Computed values

Q: What does HSE give for orthorhombic perovskite OsNaO3(1 0 0) surface (t_film = 5.4 Å)?
A: The work function is 4.97 eV.

Task: estimate the r2SCAN+D3(BJ) result for WV8(1 0 1) surface (I4/mmm) (t_film = 11.3 Å).
Answer: work function 3.91 eV

Task: estimate the DFT-LDA result for ReB2-type WB2(10-10) surface (t_film = 7.6 Å).
Answer: work function 4.67 eV

Task: estimate the GGA-PBEsol result for the (100) surface of Ca4Zn3In (I4/mmm) (10.4 Å film).
Answer: work function 3.21 eV

Q: What does DFT-LDA give for a (100) film of V5GaAl2 (about 9 Å thick ({110} on the underlying tetragonal axes), with Zn for the outermost Al)?
A: The work function is 4.64 eV.

Task: estimate the GGA-PBEsol result for the (110) surface of TaCo2Al (Fm-3m) (8.3 Å film).
Answer: work function 4.71 eV

Task: estimate the GGA-PBEsol result for AlTi(0 0 1) surface (I41/amd) (t_film = 6.6 Å).
Answer: work function 4.23 eV

Task: estimate the HSE result for InLaO(1 0 0) surface (P4/nmm) (t_film = 8.1 Å).
Answer: work function 2.83 eV

Task: estimate the GGA-PBEsol result for a (110) film of IrRhZnSn (about 9 Å thick, with Pt for the outermost Ir).
Answer: work function 4.88 eV

Task: estimate the GGA-PBEsol result for the neutral point defect Cl_{Se} in a sheet of ScSeCl (36-atom supercell) (remark: doubtful).
Answer: work function 4.69 eV

Q: What does r2SCAN+rVV10 give for SnNiSb(0001) surface (R-3m) (t_film = 21.1 Å)?
A: The work function is 4.70 eV.

Q: What does HISS give for Al2NbHf3C2(11-20) surface (P3m1) (t_film = 4.8 Å)?
A: The work function is 3.70 eV.

Q: What does GGA-PBEsol give for InCu2Ag2(11-20) surface (R-3m) (t_film = 10.1 Å)?
A: The work function is 4.19 eV.

Task: estimate the HSE result for a film, in (10-10) orientation, of Sc2MgB6 (film thickness ca. 14 Å, Miller–Bravais indices {11-20} in the hexagonal parent, Zr substitution at the outermost Sc positions).
Answer: work function 3.85 eV

Task: estimate the GGA-PBEsol result for AgAuTa(1 1 0) surface (P4/nmm) (t_film = 4.0 Å).
Answer: work function 4.47 eV

Q: What does vdW-DF2 give for the (10-10) surface of Y3ZnGa3Ge2 (P-62m) (18.3 Å film)?
A: The work function is 3.42 eV.